DFT results

TiW (#65) | EAM (force field) | energy relative to the Fd-3m order: -56.13 meV/atom
NbW (#123) | LDA (remark: doubtful: it includes the strain energy of another functional's geometry) | energy relative to the Fd-3m order: 18.26 meV/atom
NbTa (#25) | RPA@r²SCAN | energy relative to the Fd-3m order: 0.084 meV/atom